Calculated properties

r2SCAN-L predicts that NbMo (Pm-3m) has a formation energy of -0.13 eV/atom.
RPA@r2SCAN predicts that NiAlSb (F4̄3m, #216) has a formation energy of -0.35 eV/atom.
RPA@r2SCAN predicts that CoSi (Immm, #71) (remark: doubtful: it includes the strain energy of another functional's geometry) has a formation energy of -0.28 eV/atom. When CoSi (FeSi type, P213) is measured, the formation enthalpy is -24 kcal/mol.
r2SCAN meta-GGA gives Cs₂PdS₂ (Immm, #71) a formation energy of -1.08 eV/atom.
HSE06 hybrid DFT gives WPt2Cu (P4/mmm) (remark: doubtful: it includes the strain energy of another functional's geometry) a formation energy of -0.31 eV/atom.
HSE06 hybrid DFT gives Ba2SiO4 (P21/m) a formation energy of -3.04 eV/atom. When Ba2SiO4 (Pnma) is measured, the formation enthalpy is -549.03 kcal/mol, or -3.4012 eV/atom (298 K).
r2SCAN meta-GGA gives fergusonite LuNbO₄ (C2/c, #15) a formation energy of -3.43 eV/atom.
r2SCAN meta-GGA predicts that W₂NbAl (P4₂/mmc, #131) has a formation energy of -0.16 eV/atom.
HSE06 hybrid DFT predicts that TlBiS2 (R-3m) has a formation energy of -0.42 eV/atom.
r2SCAN meta-GGA predicts that Y₂SiC₂N₆ (C2/m, #12) has a formation energy of -0.80 eV/atom.
DFT (PBEsol) predicts that AuCrSe₂ (R3m, #160) has a formation energy of -0.19 eV/atom.
TM predicts that MgCo₂B₂ (I4/mmm, #139) has a formation energy of -0.29 eV/atom.